Simulation summary

- reaction Ir(C2H4)(Cp)* → Ir(Cp)* + C2H4* on Si-terminated IrSi(011) (axes b < a < c): harmonic transition-state theory on optB88-vdW//rev-vdW-DF2 (remark: the same calculation in rev-vdW-DF2 missed its lab check on barriers) log10 kf(200 °C) in s⁻¹ 5.1, log10 kf(300 °C) in s⁻¹ 6.4, log10 kf(400 °C) in s⁻¹ 7.3, log10 kb (s⁻¹ per site, unit coverages) at 300 °C -0.1